Calculated properties

DFT-PBE gives the AlNaGe (100) surface (space group P4/nmm, tetragonal) (4.2 Å slab) a γ_surf of 0.6 J/m².
DFT (LDA) gives the Al3GaInAs5 (11-20) surface (space group R3m, rhombohedral) (8.2 Å slab) a VBM depth below vacuum of 5.4 eV.
DFT-PBE predicts that ZrHfSr2O6 (space group I4/m, tetragonal) has a computed bandgap energy of 3.8 eV.
MS2 predicts that a sheet of HfSeS (space group Cm) (2 layers) has a computed minimum vertical band gap of 1.605 eV.
DFT-PBEsol gives the B1 AlN (110) surface (15.7 Å slab) a computed bandgap energy of 1.2 eV. In experiments on bulk AlN (wurtzite, P63mc), the band gap is 6.2 eV (298 K).
rev-vdW-DF2 predicts that a sheet of CdI2-type GeI2 (space group P-3m1) (2 layers) has a ⟨dNN⟩ of 3.014 Å, a thickness between the outermost atoms of 10.42 Å and a mean spacing of neighbouring layers of 6.889 Å.
DFT-PBE gives the Al2GaInN4 (11-20) surface (space group P3m1, trigonal) (8.1 Å slab) a computed minimum vertical band gap of 1.369 eV.
LAK gives N-site P (site 4 of 4) in ordered W0.375Mo0.625N (space group P-6m2, hexagonal) (12.5% P-doped) a density of states N(E) averaged over approximately EF ± 0.4 eV of 0.393 states/eV per atom.
PW91 predicts that the ordered W0.5Mo0.5 (001) surface (space group Pmmm, orthorhombic) (6.7 Å slab) (remark: doubtful: it includes the strain energy of another functional's geometry) has a γ_surf of 3.1 J/m².
DFT-PBEsol gives Th-site La in WThB4 (space group Cmmm, orthorhombic) (on 1 of 4 sublattice sites) a density of states N(E) averaged over approximately EF ± 0.4 eV of 0.281 states/eV per atom.
DFT-PBE gives the Si3GeSn2 (100) surface (space group Imm2, orthorhombic) (H-passivated thin film, t = 8.2 Å) a surface formation energy with respect to the bulk and H2 molecules of 0.198 J/m².
DFT-PBE predicts that Na5Cl3I2 (space group C2/m) has an atomic volume of 28 Å³/atom.